DFT results

Ca5 Pt3 (#140) | r2SCAN+rVV10 | formation energy -0.81 eV per atom
Y2MgIr2 (P4/mbm) | DFT (r2SCAN) | formation energy -0.68 eV per atom
Co1 V1 (#221) | DFT (r2SCAN) | formation energy -0.15 eV per atom
C5 Hf4 Th1 (#166) | DFT (r2SCAN) | formation energy -0.84 eV per atom
Ge1 Hg1 Na1 (#14) | DFT (LDA) | formation energy -0.17 eV per atom
TmFe4Si2 (P42/mnm), no spin | DFT (r2SCAN) | formation energy -0.12 eV per atom
rock-salt BaS (#225) | hybrid DFT (HSE06) | formation energy -2.31 eV per atom; vs observed: formation enthalpy = -443.5 kJ/mol (NaCl type, 298 K)
Cu1 Ni6 Zr2 (#12) | DFT (r2SCAN) | formation energy -0.36 eV per atom
Ag1 Ge1 Pr1 (#186) | DFT (r2SCAN) | formation energy -0.68 eV per atom
FeAlB (Cmcm) | DFT (r2SCAN) | formation energy -0.18 eV per atom
Al1 Cu1 Mg2 Te4 (#31) | r2SCAN+rVV10 | formation energy -0.69 eV per atom
Hg1 O4 Zn3 (#31) | r2SCANh | formation energy -1.29 eV per atom
Al4 Gd1 Mn1 (#51) | DFT (r2SCAN) | formation energy -0.36 eV per atom
Np1 O12 Sm6 (#148) | DFT (r2SCAN) | formation energy -3.70 eV per atom
In2 Se3 Zr1 (#11) | r2SCAN+rVV10 | formation energy -0.96 eV per atom
Ba2 F1 Nb1 O9 P2 (#1) | DFT (r2SCAN) | formation energy -3.04 eV per atom